Relaxed structures from a DFT study of these cases, among others:
- the reaction 1/2 Cl2(g) → Cl(surface) on initially bare diamond(100), with symmetric dimers (2×1), after adsorbing 2.0 Cl per nm²
- the reaction Cl(g) → Cl(surface) on initially bare diamond(100), with symmetric dimers (2×1), after adsorbing 2.0 Cl per nm²
- the reaction HCl(g) → Cl(surface) + 1/2 H2(g) on initially bare diamond(100), with symmetric dimers (2×1), after adsorbing 2.0 Cl per nm²
- the removal of one surface atom as CCl(g) on initially bare diamond(100), with symmetric dimers (2×1), after adsorbing 2.0 Cl per nm²
- the removal of one surface atom as CCl2(g) on initially bare diamond(100), with symmetric dimers (2×1), after adsorbing 2.0 Cl per nm²
- the removal of one surface atom as C(g) on bare diamond(100), with symmetric dimers (2×1)
- the reaction 1/2 Cl2(g) → Cl(surface) on initially bare diamond(100), with symmetric dimers (2×1), after adsorbing 4.0 Cl per nm²
- the reaction Cl(g) → Cl(surface) on initially bare diamond(100), with symmetric dimers (2×1), after adsorbing 4.0 Cl per nm²

They can include metastable forms and reference structures, such as a clean host or a free molecule. Learned potentials proposed many of the starting structures, and made any amorphous part.

The starting surface (C128H16), relaxed in r2SCAN+rVV10 with the first 64 atoms held:
144
Lattice="10.0616 0 0 0 10.0616 0 0 0 27" pbc="T T F"
H 0.001 0.067 2
H 2.516 0.067 2
H 5.032 0.066 2
H 7.547 0.067 2
H 0.001 2.549 2.038
H 2.516 2.549 2.038
H 5.032 2.549 2.038
H 7.547 2.549 2.038
H 0 5.096 2.001
H 2.516 5.096 2.001
H 5.031 5.096 2.001
H 7.546 5.096 2.001
H 0 7.579 2.038
H 2.516 7.579 2.038
H 5.031 7.579 2.038
H 7.546 7.579 2.038
C 0.001 0.481 3.013
C 2.516 0.481 3.013
C 5.032 0.481 3.013
C 7.547 0.481 3.013
C 0.001 2.103 3.038
C 2.516 2.103 3.038
C 5.032 2.103 3.038
C 7.547 2.103 3.038
C 0.001 5.511 3.013
C 2.516 5.511 3.014
C 5.031 5.511 3.014
C 7.547 5.511 3.014
C 0 7.133 3.038
C 2.516 7.133 3.038
C 5.031 7.133 3.038
C 7.547 7.133 3.038
C 1.258 0.115 3.818
C 3.774 0.115 3.818
C 6.289 0.115 3.818
C 8.805 0.115 3.818
C 1.258 5.146 3.818
C 3.774 5.146 3.818
C 6.289 5.146 3.818
C 8.804 5.146 3.818
C 1.258 2.451 3.853
C 3.774 2.451 3.853
C 6.289 2.451 3.853
C 8.805 2.451 3.853
C 1.258 7.481 3.852
C 3.774 7.481 3.853
C 6.289 7.481 3.853
C 8.804 7.481 3.853
C 1.258 3.819 4.641
C 3.774 3.819 4.641
C 6.289 3.819 4.641
C 8.804 3.819 4.641
C 1.258 8.85 4.641
C 3.774 8.85 4.641
C 6.289 8.85 4.641
C 8.804 8.85 4.641
C 1.258 1.255 4.829
C 3.774 1.255 4.829
C 6.289 1.255 4.829
C 8.805 1.255 4.829
C 1.258 6.286 4.829
C 3.774 6.286 4.83
C 6.289 6.286 4.83
C 8.804 6.286 4.83
C 0.001 3.821 5.566
C 2.516 3.821 5.566
C 5.031 3.821 5.566
C 7.547 3.821 5.566
C 0.001 8.851 5.565
C 2.516 8.851 5.565
C 5.031 8.851 5.565
C 7.547 8.851 5.565
C 0.001 1.258 5.681
C 2.516 1.258 5.681
C 5.031 1.258 5.681
C 7.547 1.258 5.681
C 0 6.288 5.681
C 2.516 6.288 5.681
C 5.031 6.288 5.681
C 7.547 6.288 5.681
C 0.001 2.564 6.44
C 2.516 2.564 6.44
C 5.031 2.564 6.44
C 7.547 2.564 6.44
C 0.001 7.595 6.44
C 2.516 7.595 6.44
C 5.031 7.595 6.44
C 7.547 7.595 6.44
C 0.001 0.014 6.598
C 2.516 0.014 6.598
C 5.031 0.014 6.598
C 7.547 0.014 6.598
C 0.001 5.045 6.599
C 2.516 5.045 6.599
C 5.031 5.045 6.599
C 7.547 5.045 6.599
C 1.258 2.566 7.278
C 3.774 2.566 7.278
C 6.289 2.566 7.278
C 8.805 2.566 7.278
C 1.258 7.597 7.278
C 3.774 7.597 7.278
C 6.289 7.597 7.278
C 8.805 7.597 7.278
C 1.258 0.013 7.539
C 3.774 0.013 7.539
C 6.289 0.014 7.539
C 8.805 0.014 7.539
C 1.258 5.044 7.54
C 3.774 5.044 7.54
C 6.289 5.044 7.54
C 8.804 5.044 7.54
C 1.258 1.374 8.326
C 3.774 1.374 8.326
C 6.289 1.374 8.326
C 8.804 1.374 8.326
C 1.258 6.405 8.326
C 3.774 6.405 8.326
C 6.289 6.405 8.326
C 8.804 6.405 8.326
C 1.258 3.711 8.351
C 3.773 3.711 8.351
C 6.289 3.711 8.351
C 8.805 3.711 8.351
C 1.258 8.742 8.351
C 3.773 8.742 8.351
C 6.289 8.742 8.351
C 8.805 8.742 8.351
C 0.001 1.839 9.013
C 2.516 1.839 9.013
C 5.031 1.839 9.013
C 7.547 1.839 9.014
C 0.001 3.234 9.029
C 2.516 3.234 9.029
C 5.031 3.235 9.029
C 7.547 3.235 9.029
C 0 6.87 9.013
C 2.516 6.87 9.013
C 5.032 6.87 9.013
C 7.547 6.87 9.013
C 0.001 8.265 9.029
C 2.516 8.265 9.029
C 5.031 8.266 9.029
C 7.547 8.266 9.029

The surface at one coverage (C128Cl2H16), relaxed in r2SCAN+rVV10 with the first 64 atoms held:
146
Lattice="10.0616 0 0 0 10.0616 0 0 0 27" pbc="T T F"
H 0.001 0.067 2
H 2.516 0.067 2
H 5.032 0.066 2
H 7.547 0.067 2
H 0.001 2.549 2.038
H 2.516 2.549 2.038
H 5.032 2.549 2.038
H 7.547 2.549 2.038
H 0 5.096 2.001
H 2.516 5.096 2.001
H 5.031 5.096 2.001
H 7.546 5.096 2.001
H 0 7.579 2.038
H 2.516 7.579 2.038
H 5.031 7.579 2.038
H 7.546 7.579 2.038
C 0.001 0.481 3.013
C 2.516 0.481 3.013
C 5.032 0.481 3.013
C 7.547 0.481 3.013
C 0.001 2.103 3.038
C 2.516 2.103 3.038
C 5.032 2.103 3.038
C 7.547 2.103 3.038
C 0.001 5.511 3.013
C 2.516 5.511 3.014
C 5.031 5.511 3.014
C 7.547 5.511 3.014
C 0 7.133 3.038
C 2.516 7.133 3.038
C 5.031 7.133 3.038
C 7.547 7.133 3.038
C 1.258 0.115 3.818
C 3.774 0.115 3.818
C 6.289 0.115 3.818
C 8.805 0.115 3.818
C 1.258 5.146 3.818
C 3.774 5.146 3.818
C 6.289 5.146 3.818
C 8.804 5.146 3.818
C 1.258 2.451 3.853
C 3.774 2.451 3.853
C 6.289 2.451 3.853
C 8.805 2.451 3.853
C 1.258 7.481 3.852
C 3.774 7.481 3.853
C 6.289 7.481 3.853
C 8.804 7.481 3.853
C 1.258 3.819 4.641
C 3.774 3.819 4.641
C 6.289 3.819 4.641
C 8.804 3.819 4.641
C 1.258 8.85 4.641
C 3.774 8.85 4.641
C 6.289 8.85 4.641
C 8.804 8.85 4.641
C 1.258 1.255 4.829
C 3.774 1.255 4.829
C 6.289 1.255 4.829
C 8.805 1.255 4.829
C 1.258 6.286 4.829
C 3.774 6.286 4.83
C 6.289 6.286 4.83
C 8.804 6.286 4.83
C 0.001 3.82 5.563
C 2.513 3.819 5.571
C 5.031 3.821 5.565
C 7.55 3.819 5.571
C 0.001 8.85 5.563
C 2.516 8.851 5.564
C 5.031 8.851 5.566
C 7.546 8.851 5.564
C 0.001 1.258 5.678
C 2.514 1.26 5.685
C 5.031 1.258 5.681
C 7.549 1.259 5.685
C 0.001 6.29 5.678
C 2.516 6.289 5.68
C 5.031 6.289 5.681
C 7.546 6.289 5.68
C 0.001 2.563 6.436
C 5.031 2.564 6.439
C 0.001 7.595 6.438
C 2.517 7.595 6.439
C 5.031 7.595 6.44
C 7.546 7.595 6.439
C 2.506 2.562 6.454
C 7.556 2.562 6.454
C 0.001 0.011 6.591
C 2.516 0.013 6.596
C 5.031 0.014 6.598
C 7.547 0.013 6.596
C 0.001 5.047 6.591
C 2.516 5.045 6.596
C 5.031 5.045 6.598
C 7.547 5.045 6.596
C 1.228 2.565 7.298
C 3.773 2.566 7.279
C 6.289 2.566 7.279
C 8.834 2.565 7.298
C 1.26 7.597 7.276
C 3.774 7.597 7.278
C 6.289 7.597 7.278
C 8.803 7.597 7.276
C 1.257 0.012 7.53
C 3.773 0.013 7.539
C 6.29 0.013 7.539
C 8.806 0.012 7.53
C 1.257 5.047 7.529
C 3.773 5.045 7.539
C 6.29 5.045 7.539
C 8.806 5.047 7.529
C 1.244 1.374 8.313
C 3.772 1.374 8.326
C 6.291 1.374 8.326
C 8.818 1.374 8.313
C 1.245 3.713 8.337
C 8.818 3.713 8.337
C 1.258 6.406 8.322
C 3.773 6.406 8.326
C 6.29 6.406 8.326
C 8.805 6.406 8.322
C 1.258 8.741 8.347
C 8.805 8.741 8.347
C 3.772 3.711 8.35
C 6.291 3.711 8.35
C 3.773 8.742 8.351
C 6.29 8.742 8.351
C 2.506 1.844 8.998
C 5.031 1.839 9.017
C 7.556 1.844 8.998
C 2.506 3.231 9.014
C 5.031 3.235 9.033
C 7.556 3.231 9.014
C 0.001 6.873 9.006
C 2.514 6.869 9.013
C 5.031 6.87 9.014
C 7.548 6.869 9.013
C 0.001 8.262 9.021
C 2.514 8.266 9.029
C 5.031 8.266 9.029
C 7.548 8.266 9.029
C 0.001 1.713 9.135
C 0.001 3.364 9.151
Cl 0.001 0.944 10.726
Cl 0.001 4.11 10.753

The surface at one coverage (C128Cl4H16), relaxed in r2SCAN+rVV10 with the first 64 atoms held:
148
Lattice="10.0616 0 0 0 10.0616 0 0 0 27" pbc="T T F"
H 0.001 0.067 2
H 2.516 0.067 2
H 5.032 0.066 2
H 7.547 0.067 2
H 0.001 2.549 2.038
H 2.516 2.549 2.038
H 5.032 2.549 2.038
H 7.547 2.549 2.038
H 0 5.096 2.001
H 2.516 5.096 2.001
H 5.031 5.096 2.001
H 7.546 5.096 2.001
H 0 7.579 2.038
H 2.516 7.579 2.038
H 5.031 7.579 2.038
H 7.546 7.579 2.038
C 0.001 0.481 3.013
C 2.516 0.481 3.013
C 5.032 0.481 3.013
C 7.547 0.481 3.013
C 0.001 2.103 3.038
C 2.516 2.103 3.038
C 5.032 2.103 3.038
C 7.547 2.103 3.038
C 0.001 5.511 3.013
C 2.516 5.511 3.014
C 5.031 5.511 3.014
C 7.547 5.511 3.014
C 0 7.133 3.038
C 2.516 7.133 3.038
C 5.031 7.133 3.038
C 7.547 7.133 3.038
C 1.258 0.115 3.818
C 3.774 0.115 3.818
C 6.289 0.115 3.818
C 8.805 0.115 3.818
C 1.258 5.146 3.818
C 3.774 5.146 3.818
C 6.289 5.146 3.818
C 8.804 5.146 3.818
C 1.258 2.451 3.853
C 3.774 2.451 3.853
C 6.289 2.451 3.853
C 8.805 2.451 3.853
C 1.258 7.481 3.852
C 3.774 7.481 3.853
C 6.289 7.481 3.853
C 8.804 7.481 3.853
C 1.258 3.819 4.641
C 3.774 3.819 4.641
C 6.289 3.819 4.641
C 8.804 3.819 4.641
C 1.258 8.85 4.641
C 3.774 8.85 4.641
C 6.289 8.85 4.641
C 8.804 8.85 4.641
C 1.258 1.255 4.829
C 3.774 1.255 4.829
C 6.289 1.255 4.829
C 8.805 1.255 4.829
C 1.258 6.286 4.829
C 3.774 6.286 4.83
C 6.289 6.286 4.83
C 8.804 6.286 4.83
C 0.001 3.817 5.575
C 2.516 3.82 5.563
C 5.031 3.817 5.575
C 7.547 3.82 5.563
C 0.001 8.851 5.563
C 2.516 8.85 5.563
C 5.031 8.851 5.563
C 7.547 8.85 5.563
C 0.001 1.261 5.688
C 2.516 1.258 5.678
C 5.031 1.261 5.688
C 7.547 1.258 5.678
C 0.001 6.289 5.679
C 2.516 6.29 5.679
C 5.031 6.289 5.679
C 7.547 6.29 5.679
C 2.516 2.563 6.435
C 7.547 2.563 6.435
C 0.001 7.595 6.437
C 2.516 7.595 6.438
C 5.031 7.595 6.438
C 7.547 7.595 6.439
C 0.001 2.561 6.466
C 5.031 2.561 6.466
C 0.001 0.013 6.594
C 2.516 0.011 6.591
C 5.031 0.013 6.594
C 7.547 0.011 6.591
C 0.001 5.045 6.594
C 2.516 5.046 6.592
C 5.031 5.045 6.595
C 7.547 5.046 6.592
C 1.288 2.564 7.298
C 3.744 2.564 7.298
C 6.319 2.564 7.298
C 8.775 2.564 7.298
C 1.257 7.597 7.276
C 3.775 7.597 7.276
C 6.288 7.597 7.276
C 8.806 7.597 7.276
C 1.259 0.011 7.53
C 3.773 0.011 7.53
C 6.29 0.011 7.53
C 8.804 0.011 7.53
C 1.259 5.047 7.53
C 3.773 5.047 7.53
C 6.29 5.047 7.53
C 8.804 5.047 7.53
C 1.271 1.374 8.314
C 3.761 1.374 8.314
C 6.301 1.374 8.314
C 8.792 1.374 8.314
C 1.27 3.713 8.337
C 3.762 3.713 8.337
C 6.301 3.713 8.337
C 8.792 3.713 8.337
C 1.258 6.406 8.322
C 3.774 6.406 8.322
C 6.289 6.406 8.322
C 8.805 6.406 8.322
C 1.258 8.741 8.347
C 3.774 8.741 8.347
C 6.289 8.741 8.347
C 8.805 8.741 8.347
C 0.001 1.85 8.983
C 5.031 1.85 8.983
C 0.001 3.226 8.998
C 5.031 3.226 8.998
C 0.001 6.869 9.012
C 2.516 6.873 9.006
C 5.031 6.869 9.012
C 7.547 6.873 9.006
C 0.001 8.267 9.028
C 2.516 8.262 9.022
C 5.031 8.267 9.028
C 7.547 8.262 9.022
C 2.516 1.713 9.139
C 7.547 1.713 9.139
C 2.516 3.364 9.154
C 7.547 3.364 9.154
Cl 2.516 0.944 10.728
Cl 7.547 0.944 10.728
Cl 2.516 4.109 10.754
Cl 7.547 4.109 10.754

The surface at one coverage (C128Cl4H16), relaxed in r2SCAN+rVV10 with the first 64 atoms held:
148
Lattice="10.0616 0 0 0 10.0616 0 0 0 27" pbc="T T F"
H 0.001 0.067 2
H 2.516 0.067 2
H 5.032 0.066 2
H 7.547 0.067 2
H 0.001 2.549 2.038
H 2.516 2.549 2.038
H 5.032 2.549 2.038
H 7.547 2.549 2.038
H 0 5.096 2.001
H 2.516 5.096 2.001
H 5.031 5.096 2.001
H 7.546 5.096 2.001
H 0 7.579 2.038
H 2.516 7.579 2.038
H 5.031 7.579 2.038
H 7.546 7.579 2.038
C 0.001 0.481 3.013
C 2.516 0.481 3.013
C 5.032 0.481 3.013
C 7.547 0.481 3.013
C 0.001 2.103 3.038
C 2.516 2.103 3.038
C 5.032 2.103 3.038
C 7.547 2.103 3.038
C 0.001 5.511 3.013
C 2.516 5.511 3.014
C 5.031 5.511 3.014
C 7.547 5.511 3.014
C 0 7.133 3.038
C 2.516 7.133 3.038
C 5.031 7.133 3.038
C 7.547 7.133 3.038
C 1.258 0.115 3.818
C 3.774 0.115 3.818
C 6.289 0.115 3.818
C 8.805 0.115 3.818
C 1.258 5.146 3.818
C 3.774 5.146 3.818
C 6.289 5.146 3.818
C 8.804 5.146 3.818
C 1.258 2.451 3.853
C 3.774 2.451 3.853
C 6.289 2.451 3.853
C 8.805 2.451 3.853
C 1.258 7.481 3.852
C 3.774 7.481 3.853
C 6.289 7.481 3.853
C 8.804 7.481 3.853
C 1.258 3.819 4.641
C 3.774 3.819 4.641
C 6.289 3.819 4.641
C 8.804 3.819 4.641
C 1.258 8.85 4.641
C 3.774 8.85 4.641
C 6.289 8.85 4.641
C 8.804 8.85 4.641
C 1.258 1.255 4.829
C 3.774 1.255 4.829
C 6.289 1.255 4.829
C 8.805 1.255 4.829
C 1.258 6.286 4.829
C 3.774 6.286 4.83
C 6.289 6.286 4.83
C 8.804 6.286 4.83
C 2.516 3.819 5.563
C 5.035 3.818 5.57
C 7.547 3.82 5.563
C 10.058 3.818 5.569
C 0.004 8.849 5.569
C 5.028 8.849 5.569
C 2.516 8.851 5.563
C 7.547 8.85 5.562
C 2.516 1.259 5.678
C 5.034 1.26 5.684
C 7.547 1.258 5.678
C 10.059 1.26 5.684
C 0.003 6.29 5.684
C 2.516 6.288 5.679
C 5.028 6.29 5.684
C 7.547 6.29 5.678
C 2.516 2.564 6.437
C 7.547 2.563 6.437
C 2.516 7.594 6.436
C 7.547 7.595 6.437
C 5.042 2.562 6.452
C 10.052 2.562 6.452
C 0.011 7.593 6.452
C 5.021 7.593 6.452
C 0.001 0.013 6.594
C 2.516 0.016 6.591
C 5.031 0.013 6.594
C 7.547 0.011 6.591
C 0 5.044 6.594
C 2.516 5.042 6.591
C 5.032 5.044 6.594
C 7.547 5.047 6.592
C 1.256 2.566 7.277
C 3.775 2.566 7.277
C 6.319 2.564 7.298
C 8.774 2.564 7.298
C 1.288 7.595 7.298
C 3.744 7.596 7.298
C 6.287 7.596 7.277
C 8.806 7.596 7.277
C 1.259 0.015 7.529
C 3.773 0.015 7.529
C 6.29 0.012 7.53
C 8.804 0.012 7.53
C 1.259 5.043 7.53
C 3.773 5.043 7.53
C 6.289 5.046 7.53
C 8.804 5.046 7.529
C 1.256 1.375 8.322
C 3.775 1.375 8.322
C 6.303 1.374 8.313
C 8.791 1.374 8.313
C 1.257 3.71 8.347
C 3.775 3.71 8.347
C 6.302 3.712 8.337
C 8.791 3.712 8.337
C 1.272 6.405 8.313
C 3.76 6.405 8.313
C 6.287 6.406 8.322
C 8.806 6.406 8.322
C 1.272 8.743 8.337
C 3.76 8.743 8.337
C 6.287 8.741 8.346
C 8.806 8.741 8.346
C 2.516 1.842 9.009
C 5.04 1.844 8.998
C 10.054 1.844 8.998
C 2.516 3.231 9.024
C 5.04 3.231 9.013
C 10.054 3.231 9.013
C 0.009 6.875 8.998
C 5.023 6.875 8.998
C 7.547 6.873 9.009
C 0.009 8.262 9.013
C 5.023 8.262 9.013
C 7.547 8.262 9.024
C 7.547 1.713 9.135
C 2.516 6.744 9.135
C 7.547 3.364 9.152
C 2.516 8.395 9.151
Cl 7.547 0.942 10.725
Cl 2.516 5.973 10.725
Cl 7.547 4.111 10.752
Cl 2.516 9.142 10.752

The surface at one coverage (C128Cl8H16), relaxed in r2SCAN+rVV10 with the first 64 atoms held:
152
Lattice="10.0616 0 0 0 10.0616 0 0 0 27" pbc="T T F"
H 0.001 0.067 2
H 2.516 0.067 2
H 5.032 0.066 2
H 7.547 0.067 2
H 0.001 2.549 2.038
H 2.516 2.549 2.038
H 5.032 2.549 2.038
H 7.547 2.549 2.038
H 0 5.096 2.001
H 2.516 5.096 2.001
H 5.031 5.096 2.001
H 7.546 5.096 2.001
H 0 7.579 2.038
H 2.516 7.579 2.038
H 5.031 7.579 2.038
H 7.546 7.579 2.038
C 0.001 0.481 3.013
C 2.516 0.481 3.013
C 5.032 0.481 3.013
C 7.547 0.481 3.013
C 0.001 2.103 3.038
C 2.516 2.103 3.038
C 5.032 2.103 3.038
C 7.547 2.103 3.038
C 0.001 5.511 3.013
C 2.516 5.511 3.014
C 5.031 5.511 3.014
C 7.547 5.511 3.014
C 0 7.133 3.038
C 2.516 7.133 3.038
C 5.031 7.133 3.038
C 7.547 7.133 3.038
C 1.258 0.115 3.818
C 3.774 0.115 3.818
C 6.289 0.115 3.818
C 8.805 0.115 3.818
C 1.258 5.146 3.818
C 3.774 5.146 3.818
C 6.289 5.146 3.818
C 8.804 5.146 3.818
C 1.258 2.451 3.853
C 3.774 2.451 3.853
C 6.289 2.451 3.853
C 8.805 2.451 3.853
C 1.258 7.481 3.852
C 3.774 7.481 3.853
C 6.289 7.481 3.853
C 8.804 7.481 3.853
C 1.258 3.819 4.641
C 3.774 3.819 4.641
C 6.289 3.819 4.641
C 8.804 3.819 4.641
C 1.258 8.85 4.641
C 3.774 8.85 4.641
C 6.289 8.85 4.641
C 8.804 8.85 4.641
C 1.258 1.255 4.829
C 3.774 1.255 4.829
C 6.289 1.255 4.829
C 8.805 1.255 4.829
C 1.258 6.286 4.829
C 3.774 6.286 4.83
C 6.289 6.286 4.83
C 8.804 6.286 4.83
C 0.001 3.82 5.561
C 2.516 3.816 5.572
C 5.031 3.82 5.561
C 7.547 3.816 5.572
C 0.001 8.847 5.572
C 5.031 8.847 5.572
C 2.516 8.851 5.56
C 7.547 8.85 5.56
C 0.001 1.258 5.676
C 2.516 1.262 5.685
C 5.031 1.258 5.676
C 7.547 1.262 5.685
C 0.001 6.293 5.686
C 2.516 6.289 5.676
C 5.031 6.293 5.686
C 7.547 6.289 5.676
C 0.001 2.563 6.433
C 5.031 2.563 6.433
C 2.516 7.594 6.433
C 7.547 7.594 6.433
C 2.516 2.561 6.464
C 7.547 2.561 6.464
C 0.001 7.592 6.464
C 5.031 7.592 6.464
C 0.001 0.012 6.587
C 2.516 0.013 6.587
C 5.031 0.012 6.587
C 7.547 0.013 6.587
C 0.001 5.044 6.587
C 2.516 5.043 6.588
C 5.031 5.044 6.588
C 7.547 5.043 6.588
C 1.229 2.564 7.296
C 3.803 2.564 7.296
C 6.26 2.564 7.296
C 8.834 2.564 7.296
C 1.288 7.595 7.296
C 3.744 7.595 7.296
C 6.318 7.595 7.296
C 8.775 7.595 7.296
C 1.258 0.013 7.521
C 3.774 0.013 7.521
C 6.289 0.013 7.521
C 8.805 0.013 7.521
C 1.258 5.044 7.521
C 3.773 5.044 7.521
C 6.289 5.044 7.521
C 8.804 5.044 7.521
C 1.247 1.374 8.31
C 3.785 1.374 8.31
C 6.278 1.374 8.31
C 8.816 1.374 8.31
C 1.247 3.712 8.335
C 3.785 3.712 8.335
C 6.278 3.712 8.335
C 8.816 3.712 8.335
C 1.27 6.404 8.31
C 3.762 6.404 8.31
C 6.3 6.404 8.31
C 8.793 6.404 8.31
C 1.27 8.743 8.335
C 3.762 8.743 8.335
C 6.3 8.743 8.335
C 8.793 8.743 8.335
C 2.516 1.85 8.979
C 7.547 1.85 8.979
C 2.516 3.224 8.993
C 7.547 3.224 8.993
C 0.001 6.881 8.979
C 5.031 6.881 8.979
C 0.001 8.255 8.993
C 5.031 8.255 8.993
C 0.001 1.715 9.133
C 5.031 1.715 9.133
C 2.516 6.746 9.133
C 7.547 6.746 9.133
C 0.001 3.358 9.152
C 5.031 3.358 9.152
C 2.516 8.389 9.152
C 7.547 8.389 9.152
Cl 0.001 1.01 10.737
Cl 5.031 1.01 10.737
Cl 2.516 6.041 10.737
Cl 7.547 6.041 10.737
Cl 0.001 4.023 10.773
Cl 5.031 4.023 10.773
Cl 2.516 9.054 10.773
Cl 7.547 9.054 10.773

The surface at one coverage (C128Cl12H16), relaxed in r2SCAN+rVV10 with the first 64 atoms held:
156
Lattice="10.0616 0 0 0 10.0616 0 0 0 27" pbc="T T F"
H 0.001 0.067 2
H 2.516 0.067 2
H 5.032 0.066 2
H 7.547 0.067 2
H 0.001 2.549 2.038
H 2.516 2.549 2.038
H 5.032 2.549 2.038
H 7.547 2.549 2.038
H 0 5.096 2.001
H 2.516 5.096 2.001
H 5.031 5.096 2.001
H 7.546 5.096 2.001
H 0 7.579 2.038
H 2.516 7.579 2.038
H 5.031 7.579 2.038
H 7.546 7.579 2.038
C 0.001 0.481 3.013
C 2.516 0.481 3.013
C 5.032 0.481 3.013
C 7.547 0.481 3.013
C 0.001 2.103 3.038
C 2.516 2.103 3.038
C 5.032 2.103 3.038
C 7.547 2.103 3.038
C 0.001 5.511 3.013
C 2.516 5.511 3.014
C 5.031 5.511 3.014
C 7.547 5.511 3.014
C 0 7.133 3.038
C 2.516 7.133 3.038
C 5.031 7.133 3.038
C 7.547 7.133 3.038
C 1.258 0.115 3.818
C 3.774 0.115 3.818
C 6.289 0.115 3.818
C 8.805 0.115 3.818
C 1.258 5.146 3.818
C 3.774 5.146 3.818
C 6.289 5.146 3.818
C 8.804 5.146 3.818
C 1.258 2.451 3.853
C 3.774 2.451 3.853
C 6.289 2.451 3.853
C 8.805 2.451 3.853
C 1.258 7.481 3.852
C 3.774 7.481 3.853
C 6.289 7.481 3.853
C 8.804 7.481 3.853
C 1.258 3.819 4.641
C 3.774 3.819 4.641
C 6.289 3.819 4.641
C 8.804 3.819 4.641
C 1.258 8.85 4.641
C 3.774 8.85 4.641
C 6.289 8.85 4.641
C 8.804 8.85 4.641
C 1.258 1.255 4.829
C 3.774 1.255 4.829
C 6.289 1.255 4.829
C 8.805 1.255 4.829
C 1.258 6.286 4.829
C 3.774 6.286 4.83
C 6.289 6.286 4.83
C 8.804 6.286 4.83
C 0.002 3.811 5.57
C 2.514 3.82 5.57
C 5.03 3.819 5.563
C 7.548 3.815 5.567
C 2.517 8.85 5.562
C 7.545 8.842 5.57
C 10.06 8.846 5.566
C 5.033 8.851 5.57
C 0.002 1.257 5.683
C 2.515 1.267 5.683
C 5.03 1.262 5.68
C 7.548 1.258 5.676
C -0.001 6.289 5.676
C 2.517 6.293 5.681
C 5.033 6.298 5.683
C 7.545 6.288 5.683
C 5.027 2.564 6.45
C 7.551 2.556 6.45
C 2.52 7.595 6.45
C 10.058 7.587 6.45
C 0.005 2.548 6.466
C 2.512 2.571 6.466
C 5.036 7.602 6.466
C 7.542 7.579 6.466
C 0.001 0.01 6.582
C 2.516 0.017 6.571
C 5.032 0.013 6.582
C 7.547 0.006 6.57
C 0 5.037 6.571
C 2.516 5.044 6.582
C 5.031 5.048 6.571
C 7.546 5.041 6.582
C 8.809 2.543 7.31
C 1.258 2.562 7.337
C 3.77 2.581 7.311
C 6.289 2.563 7.286
C 1.258 7.594 7.286
C 3.777 7.612 7.31
C 6.289 7.593 7.337
C 8.8 7.574 7.31
C 1.274 0.013 7.502
C 3.758 0.026 7.502
C 6.305 0.011 7.502
C 1.242 5.042 7.503
C 6.273 5.044 7.503
C 8.819 5.029 7.502
C 3.789 5.057 7.503
C 8.79 10.06 7.502
C 8.794 1.345 8.299
C 1.276 1.365 8.318
C 3.773 1.387 8.294
C 6.288 1.365 8.277
C 1.241 3.72 8.343
C 3.784 3.74 8.325
C 6.291 3.718 8.303
C 8.804 3.697 8.318
C 1.259 6.396 8.277
C 3.774 6.418 8.294
C 6.271 6.395 8.318
C 8.815 6.375 8.299
C 1.257 8.749 8.303
C 8.805 8.728 8.318
C 3.763 8.771 8.324
C 6.307 8.751 8.343
C 5.037 1.745 8.984
C 7.541 3.327 9.002
C 2.51 6.776 8.984
C 0.006 8.358 9.001
C 0 1.643 9.085
C 7.522 1.782 9.116
C 5.057 3.288 9.135
C 2.517 3.432 9.104
C 7.548 6.674 9.085
C 0.026 6.813 9.116
C 2.49 8.319 9.135
C 5.03 8.463 9.104
C 2.552 1.79 9.167
C 10.026 3.282 9.184
C 4.996 6.821 9.167
C 7.583 8.313 9.184
Cl 0.031 0.694 10.56
Cl 2.486 4.346 10.598
Cl 7.516 5.725 10.56
Cl 5.061 9.377 10.598
Cl 7.323 1.437 10.844
Cl 0.224 6.468 10.844
Cl 2.814 1.437 10.868
Cl 5.26 3.589 10.875
Cl 9.76 3.593 10.896
Cl 4.734 6.468 10.867
Cl 2.288 8.62 10.874
Cl 7.849 8.624 10.896
